DFT (r2SCAN) predicts that SrRh₂SnSb (strontium rhodium tin antimonide) (P4/nmm) has a bare plasma frequency ω_pl of 3.78 eV, an rms Fermi velocity ⟨v_F²⟩^(1/2) of 4.14 ×10⁵ m/s, a product of electrical resistivity ρ and carrier mean free path λ of 15.3 ×10⁻¹⁶ Ω m², a minimum plasma frequency of 2.92 eV, a plasma frequency along the direction where it is highest of 4.14 eV and a product of bulk resistivity and mean free path (ρ_0λ) along the optimal axis of 12.7 ×10⁻¹⁶ Ω m².
DFT (r2SCAN) predicts that intermetallic Pd₃Zn (I4/mmm) has a bare plasma frequency ω_pl of 4.42 eV, an rms Fermi velocity ⟨v_F²⟩^(1/2) of 3.37 ×10⁵ m/s, a product of electrical resistivity ρ and carrier mean free path λ of 11.3 ×10⁻¹⁶ Ω m², a minimum plasma frequency of 3.21 eV, a plasma frequency along the direction where it is highest of 4.92 eV and a product of bulk resistivity and mean free path (ρ_0λ) along the optimal axis of 9.42 ×10⁻¹⁶ Ω m².
DFT (r2SCAN) predicts that Y₃GaC (yttrium gallium carbide) (Pm3̄m) has a bare plasma frequency ω_pl of 0.65 eV, an rms Fermi velocity ⟨v_F²⟩^(1/2) of 2.38 ×10⁵ m/s and a product of electrical resistivity ρ and carrier mean free path λ of 299 ×10⁻¹⁶ Ω m².
DFT (r2SCAN) gives LiCa₂Si₃ (lithium calcium silicide) (Pnnm) a bare plasma frequency ω_pl of 2.53 eV, an rms Fermi velocity ⟨v_F²⟩^(1/2) of 5.57 ×10⁵ m/s, a product of electrical resistivity ρ and carrier mean free path λ of 43.0 ×10⁻¹⁶ Ω m², a minimum plasma frequency of 0.62 eV, a plasma frequency along the direction where it is highest of 3.84 eV and a product of bulk resistivity and mean free path (ρ_0λ) along the optimal axis of 18.6 ×10⁻¹⁶ Ω m².
r2SCAN+rVV10 predicts that BaTeSe₂ (C222) has a bare plasma frequency ω_pl of 3.52 eV, an rms Fermi velocity ⟨v_F²⟩^(1/2) of 9.73 ×10⁵ m/s, a product of electrical resistivity ρ and carrier mean free path λ of 39.1 ×10⁻¹⁶ Ω m², a minimum plasma frequency of 0.30 eV, a plasma frequency along the direction where it is highest of 5.62 eV and a product of bulk resistivity and mean free path (ρ_0λ) along the optimal axis of 15.5 ×10⁻¹⁶ Ω m².
DFT (r2SCAN) predicts that intermetallic La₄RhIn₁₂ (Im3̄m) has a bare plasma frequency ω_pl of 3.31 eV, an rms Fermi velocity ⟨v_F²⟩^(1/2) of 5.75 ×10⁵ m/s and a product of electrical resistivity ρ and carrier mean free path λ of 27.7 ×10⁻¹⁶ Ω m².
DFT (r2SCAN) predicts that intermetallic CaCuZn₁₁ (C2/m) has a bare plasma frequency ω_pl of 6.12 eV, an rms Fermi velocity ⟨v_F²⟩^(1/2) of 7.81 ×10⁵ m/s, a product of electrical resistivity ρ and carrier mean free path λ of 11.1 ×10⁻¹⁶ Ω m², a minimum plasma frequency of 5.67 eV, a plasma frequency along the direction where it is highest of 6.91 eV and a product of bulk resistivity and mean free path (ρ_0λ) along the optimal axis of 9.75 ×10⁻¹⁶ Ω m².
DFT (r2SCAN) predicts that CaAl (Pmmn) has a bare plasma frequency ω_pl of 2.11 eV, an rms Fermi velocity ⟨v_F²⟩^(1/2) of 3.10 ×10⁵ m/s, a product of electrical resistivity ρ and carrier mean free path λ of 36.9 ×10⁻¹⁶ Ω m², a minimum plasma frequency of 1.65 eV, a plasma frequency along the direction where it is highest of 2.35 eV and a product of bulk resistivity and mean free path (ρ_0λ) along the optimal axis of 30.8 ×10⁻¹⁶ Ω m².
DFT (r2SCAN) predicts that intermetallic Ca₅Ag₆In (Immm) has a bare plasma frequency ω_pl of 4.02 eV, an rms Fermi velocity ⟨v_F²⟩^(1/2) of 5.27 ×10⁵ m/s, a product of electrical resistivity ρ and carrier mean free path λ of 18.0 ×10⁻¹⁶ Ω m², a minimum plasma frequency of 3.66 eV, a plasma frequency along the direction where it is highest of 4.61 eV and a product of bulk resistivity and mean free path (ρ_0λ) along the optimal axis of 13.8 ×10⁻¹⁶ Ω m².
DFT (r2SCAN) predicts that intermetallic MgHf₅Ir₆ (Immm) has a bare plasma frequency ω_pl of 4.80 eV, an rms Fermi velocity ⟨v_F²⟩^(1/2) of 5.64 ×10⁵ m/s, a product of electrical resistivity ρ and carrier mean free path λ of 12.9 ×10⁻¹⁶ Ω m², a minimum plasma frequency of 2.90 eV, a plasma frequency along the direction where it is highest of 7.21 eV and a product of bulk resistivity and mean free path (ρ_0λ) along the optimal axis of 5.90 ×10⁻¹⁶ Ω m².
DFT (r2SCAN) gives La₂Cu₃AgGe₄ (lanthanum copper silver germanide) (P4̄m2) a bare plasma frequency ω_pl of 4.06 eV, an rms Fermi velocity ⟨v_F²⟩^(1/2) of 5.99 ×10⁵ m/s, a product of electrical resistivity ρ and carrier mean free path λ of 19.0 ×10⁻¹⁶ Ω m², a minimum plasma frequency of 3.45 eV, a plasma frequency along the direction where it is highest of 4.33 eV and a product of bulk resistivity and mean free path (ρ_0λ) along the optimal axis of 16.3 ×10⁻¹⁶ Ω m².
DFT (r2SCAN) gives Y₂MgCoC (yttrium magnesium cobalt carbide) (P4/mmm) a bare plasma frequency ω_pl of 2.67 eV, an rms Fermi velocity ⟨v_F²⟩^(1/2) of 3.13 ×10⁵ m/s, a product of electrical resistivity ρ and carrier mean free path λ of 23.3 ×10⁻¹⁶ Ω m², a minimum plasma frequency of 2.48 eV, a plasma frequency along the direction where it is highest of 2.77 eV and a product of bulk resistivity and mean free path (ρ_0λ) along the optimal axis of 21.7 ×10⁻¹⁶ Ω m².
DFT (r2SCAN) predicts that intermetallic WFe₂Ni₂ (C2/m) has a bare plasma frequency ω_pl of 3.12 eV, an rms Fermi velocity ⟨v_F²⟩^(1/2) of 2.89 ×10⁵ m/s, a product of electrical resistivity ρ and carrier mean free path λ of 16.5 ×10⁻¹⁶ Ω m², a minimum plasma frequency of 2.65 eV, a plasma frequency along the direction where it is highest of 3.80 eV and a product of bulk resistivity and mean free path (ρ_0λ) along the optimal axis of 11.0 ×10⁻¹⁶ Ω m².
DFT (r2SCAN) gives Co10GaB3 (Fm-3m) a bare plasma frequency ω_pl of 2.41 eV, an rms Fermi velocity ⟨v_F²⟩^(1/2) of 1.54 ×10⁵ m/s, a product of electrical resistivity ρ and carrier mean free path λ of 18.8 ×10⁻¹⁶ Ω m² and a spin polarization P of the electric current of 63 %.
DFT (r2SCAN) predicts that intermetallic Ca₂Cu₃Zn₂ (C2/m) has a bare plasma frequency ω_pl of 5.44 eV, an rms Fermi velocity ⟨v_F²⟩^(1/2) of 7.16 ×10⁵ m/s, a product of electrical resistivity ρ and carrier mean free path λ of 12.7 ×10⁻¹⁶ Ω m², a minimum plasma frequency of 3.56 eV, a plasma frequency along the direction where it is highest of 6.25 eV and a product of bulk resistivity and mean free path (ρ_0λ) along the optimal axis of 9.85 ×10⁻¹⁶ Ω m².
DFT (r2SCAN) gives intermetallic CaAu₄In (Cmmm) a bare plasma frequency ω_pl of 6.15 eV, an rms Fermi velocity ⟨v_F²⟩^(1/2) of 9.69 ×10⁵ m/s, a product of electrical resistivity ρ and carrier mean free path λ of 13.1 ×10⁻¹⁶ Ω m², a minimum plasma frequency of 5.51 eV, a plasma frequency along the direction where it is highest of 6.53 eV and a product of bulk resistivity and mean free path (ρ_0λ) along the optimal axis of 11.8 ×10⁻¹⁶ Ω m².